DFT results

According to rev-vdW-DF2, adsorbed cyclopentadiene (C5H6) on Ru(101̄1) (remark: some starts fell apart, so it may be short-lived) has a shortest adsorbate-to-substrate C–Ru bond distance of 2.14 Å, a shortest adsorbate-to-substrate H–Ru bond distance of 1.96 Å, a longest C–C bond in the adsorbed species of 1.52 Å and a d_C–H of the adsorbed species of 1.15 Å.